First-principles data

## orthorhombic MgRhF7 (space group No. 74)
DFT (r2SCAN) results
density: 3.33 g/cm³
energy above competing phases: 9 meV/atom
cohesive energy: 3.78 eV/atom

## orthorhombic iron(III) oxide-hydroxide (space group No. 29)
a study of an altermagnet's splitting in HSE06 (with r2SCAN's k-mesh correction) results
mean altermagnetic splitting in HSE06: 0.086 eV

## tetragonal dinickel silicide (space group No. 139)
DFT (r2SCAN) results
computed band gap: 0.0 eV
observed: Ni2Si (Pnma): band gap 0 eV (metallic, no gap)

## alpha-ferric fluoride
r2SCAN+U with spin-orbit coupling results
canting angle: 0.43 °
weak moment per magnetic atom: 0.038 μB